With rigid-ion Morse (force field), we obtain for tetragonal Ti<sub>2</sub>SrBaO<sub>6</sub> in I4mm (+1.8% shear strain between [100] and [001]) (remark: doubtful) an energy relative to the unstrained cell of 1.618 meV/atom and a shear stress of 2.310 GPa. Experiment gives Sc (hcp, P63/mmc) at ambient pressure a = 3.309, c = 5.256 Å. Experiment gives Sc (hexagonal, P63/mmc) at ambient pressure a density of 2.99 g/cm³ (298 K). Calculations on hcp Sc in P6<sub>3</sub>/mmc (at 6 GPa) with DFT-PBEsol yield a lattice constant a of 3.185 Å, a lattice constant c of 4.918 Å, a density of 3.457 g/cm³, a mean distance to the nearest neighbour of 3.070 Å, a shortest distance from Sc to its first shell of neighbours of 3.070 Å and a longest distance from Sc to its first shell of neighbours of 3.185 Å. With PBE+D3(BJ), we obtain for orthorhombic WTe<sub>2</sub> (+2% uniaxial strain along [010]) a volume of 25 Å³/atom. With DFT-PBE, we obtain for AlBNP in P3m1 (-2% biaxial strain in the (0001) plane) an energy relative to the unstrained cell of 13.09 meV/atom and a mean in-plane stress, positive in tension of -9.234 GPa. Calculations on tetragonal VTiO<sub>4</sub> in I-4m2 (+2.4% biaxial strain in the (001) plane) with PET-OMat-S (machine-learned potential) yield an energy relative to the unstrained cell of 10.01 meV/atom and a mean in-plane stress, positive in tension of 5.363 GPa. With DFT-PBE, we obtain for monoclinic Au<sub>7</sub>InO<sub>4</sub> in C2/m (remark: doubtful) a hole mass (harmonic mean over directions) of 1.032 m_e. With revPBE, we obtain for tetragonal PdIrFe<sub>2</sub> in P4/mmm (+0.8% biaxial strain in the (001) plane) (remark: doubtful: the average over energy may be far from the value at the Fermi level itself, and can even change the other way) a density of states within about 0.4 eV of the Fermi level of 0.759 states/eV per atom. Calculations on VMoSe3S in P3m1 with HSE06+D3(BJ)-ATM yield a largest spin moment on one atom of 1.131 μB. With PET-MAD-S 1.6 (machine-learned potential), we obtain for In2TeS in Fdd2 a formation energy of -0.5 eV/atom. With CHGNet 0.3.0 (machine-learned potential), we obtain for AlB2-type ScB<sub>2</sub> (remark: without LO-TO splitting) a highest zone-center phonon of 569 cm-1. Calculations on orthorhombic Al<sub>2</sub>GaPN<sub>4</sub> in Pmm2 with DFT (LDA) yield a density of states within about 0.2 eV of the Fermi level of 0.161 states/eV per atom. Calculations on hexagonal MoHfN<sub>2</sub> in P-6m2 (-1.5% biaxial strain in the (0001) plane) with PET-OMAD-S (machine-learned potential) yield a volume of 12 Å³/atom. With DFT-PBEsol, we obtain for spinel Al<sub>2</sub>CdO<sub>4</sub> in Fd-3m (remark: doubtful) a hole mass (harmonic mean over directions) of 0.719 m_e. Calculations on trigonal Sn<sub>3</sub>S<sub>4</sub>Se<sub>2</sub> in P3m1 with HSE06@PBE yield a computed smallest direct gap of 1.788 eV. Calculations on a two-dimensional (2D) nanosheet of Mo<sub>3</sub>WO<sub>12</sub> (+2% uniaxial strain in its plane, at right angles to a shortest lattice vector, other dimensions held) with DFT-r2SCAN (remark: doubtful) yield an ionization potential of 8.3 eV. With DFT (LDA), we obtain for orthorhombic Mn<sub>3</sub>VO<sub>8</sub> in Pmmm a density of states within about 0.4 eV of the Fermi level of 0.361 states/eV per atom, a spin polarisation near the Fermi level of 2.91 % and a largest spin moment on one atom of 2.459 μB.